Calculated properties

compound; space group; system; functional; remark; result
4H-SiC; P63mc; interstitial Ni, net spin 2 μB at charge +2 and 1 μB at charge +1, in a metastable form at charge +1; HISS; such values missed their lab check; "Franck–Condon energy E_FC in final charge state +2, from the ground-state geometry of initial charge state +1 0.61 eV; Huang–Rhys factor S for relaxation in charge state +2 from the geometry of charge state +1 16; ħΩ (charge +2, +2/+1 configuration coordinate) 35 meV; Franck–Condon energy E_FC in final charge state +1, from the ground-state geometry of initial charge state +2 0.53 eV; Huang–Rhys factor S for relaxation in charge state +1 from the geometry of charge state +2 15; ħΩ (charge +1, +2/+1 configuration coordinate) 30 meV"
NH2N* → NHN* + H* on Mo(111); -; -; r2SCAN+rVV10//rev-vdW-DF2; not checked against measurements; ΔE_rxn (species adsorbed separately) -0.42 eV
SiCl3F adsorption on Ru/Si-terminated CsCl-type RuSi(110); -; -; rev-vdW-DF2; this method missed its lab check on binding energies; "ΔG of adsorption at 200 °C and a pressure of 10 Pa, harmonic adsorbate model 0.81 eV; ΔG of adsorption at 300 °C and a pressure of 10 Pa, harmonic adsorbate model 1.05 eV; ΔG of adsorption at 400 °C and a pressure of 10 Pa, harmonic adsorbate model 1.28 eV"
AlCp adsorbed on Al/Ir-terminated IrAl(110); -; -; detailed balance with unit sticking on optB88-vdW//rev-vdW-DF2; the same calculation in rev-vdW-DF2 missed its lab check on binding energies; "common logarithm of the desorption rate coefficient k_des in s⁻¹ at 200 °C -17.6; common logarithm of the desorption rate coefficient k_des in s⁻¹ at 300 °C -11.7; common logarithm of the desorption rate coefficient k_des in s⁻¹ at 400 °C -7.6"
tetragonal (P42/nmc) HfO2 with Mg on 6.25% of the cation sites and compensating vacancies on 3.12% of the O sites; -; clamped to the polar phase's (111) plane at 0% biaxial strain, in its own lowest orientation, one quasi-random Hf30Mg2O62 cell; r2SCAN+rVV10; "not checked against measurements; the tetragonal cell is distorted, and is tetragonal only on average"; average high-frequency dielectric constant ε_∞ 4.62
gaseous Rh(iPr-amd)(CO); -; name: carbonyl(N,N'-diisopropylacetamidinato)rhodium; ωB97M-V//ωB97X-D3(BJ); -; "cation relaxation energy (E_relaxed − E_neutral geometry) -0.33 eV; anion energy change on optimisation from the neutral molecule's geometry -0.44 eV"
gas-phase dissociative electron attachment e⁻ + TaCl3(OMe) → TaCl2(OMe)⁻ + Cl; -; -; ωB97M-V//ωB97X-D3(BJ); not checked against measurements; minimum energy thermochemically required for the reaction at 0 K 3.46 eV
gallium nitride (GaN); P63mc, no. 186; ordered alloy with Fe substituting for 1 of 8 Ga atoms, WZ structure, P3m1 Ga7FeN8 cell, charge state q = 0, tension ∥ [0001], other σ_ij = 0; RPBE; -; "true tensile stress at 1% strain 2.86 GPa; true tensile stress at 2.5% strain 7.13 GPa; true tensile stress at 5% strain 13.8 GPa; true tensile stress at 7.5% strain 19.6 GPa; true tensile stress at 10% strain 23.9 GPa; true tensile stress at 12.5% strain 25.9 GPa"
alpha-quartz SiO2; P3221; Nb on Si's site, charge 0, spin 1/2, about C2 symmetry, nucleus: Si with 4 O at 1.61 Å, 3.22 Å from the atom with the most spin, mean of 2 alike; HSE06 hybrid DFT; the isotropic part lacks core polarization; "eigenvalue of A(²⁹Si) closest to zero -3.42 MHz; ²⁹Si principal hyperfine coupling constant (intermediate in magnitude) -3.85 MHz; largest-magnitude principal value of the ²⁹Si hyperfine tensor -6.06 MHz"
first transition state in the aqueous cleavage of the B-O bond of [B(OH)F2-OSiH3]⁻ (a cluster model of borosilicate glass) by water (helped by H3PO4); -; "3 further explicit waters, etchant at 1 mol/L, dissociative path; at this point: B-O breaks and H transfer"; ωB97M-V/SMD//B3LYP-D4; -; "Wiberg bond index of the B–O bond to the leaving group 0.24; q_IAO(central B) 1.06 e; leaving O atom charge (IAO) -0.83 e"
gas-phase abstraction Mo(N(CH3)2)4 + OH → Mo(CH3NCH2)(N(CH3)2)3 + H2O; -; -; r2SCAN-D4//ωB97X-D3(BJ); "the same calculation in ωB97M-V missed its lab check on activation energies; spin-contaminated; part of the path wasn't followed, so the barrier may be higher"; doublet TS enthalpy relative to isolated reactants (T = 298 K) -194.6 kJ/mol
AlF2I on the Al/Ni-terminated (110) surface of NiAl; -; -; r2SCAN+rVV10//rev-vdW-DF2; "the same calculation in rev-vdW-DF2 missed its lab check on binding energies; a bond is so stretched that an adsorbate may be little more than its pieces"; "ΔG of adsorption at 200 °C and a pressure of 10 Pa, harmonic adsorbate model -1.14 eV; ΔG of adsorption at 300 °C and a pressure of 10 Pa, harmonic adsorbate model -0.88 eV; ΔG of adsorption at 400 °C and a pressure of 10 Pa, harmonic adsorbate model -0.62 eV"
Ru(EtCp)(dmpd) adsorbed on Ru(0001) precovered with 0.6 dmpd per nm²; -; 1.59 nm² cell, dmpd: 2,4-dimethylpentadienyl; RPBE//rev-vdW-DF2; "the same calculation in rev-vdW-DF2 missed its lab check on clean surfaces; it binds differently on the clean surface"; shift in adsorption energy vs. the clean surface (positive if weaker) 0.27 eV
monoclinic HZO (HfZrO4); Pc, no. 7; (W_Hf + F_O) complex, chemically ordered alloy, most stable configuration at every charge state; DD-r2SCAN; "the supercell may bias an open shell's anisotropy; not checked against measurements"; "dE_f/dε for biaxial strain in the (001) plane, tension positive, q = 0 -37 meV/%; strain derivative of the defect formation energy under uniaxial tension along [100], charge state 0 -24 meV/%"
C at the asymmetric 35.4° grain boundary (1 -4 1)/(-11 -4 5) (Σ27) in L12 Al3Sc; -; lowest configuration found in the search, areal density 1.88 solute atoms/nm²; RPBE; not checked against measurements; average segregation energy per impurity atom with respect to its preferred site in bulk Al3Sc (negative = favourable) -0.88 eV
amorphous Al2O3 surface with an OH density of 7.2 nm⁻²; -; inhibitor layer of chlorotrimethylsilane (bound by SiMe3Cl + H* → SiC3H9* + HCl), cell footprint 1.11 nm²; optB88-vdW//r2SCAN+rVV10; "r2SCAN+rVV10 missed its lab check on layers' densities and losses; one patch of a glass that a learned potential made; the slab has a lower form"; "reaction energy per added molecule from 0 to 0.9 per nm² -0.49 eV; reaction energy per added molecule from 0.9 to 1.8 per nm² -0.52 eV; reaction energy per added molecule from 1.8 to 2.7 per nm² -0.46 eV; reaction energy per added molecule from 2.7 to 3.6 per nm² 0.31 eV"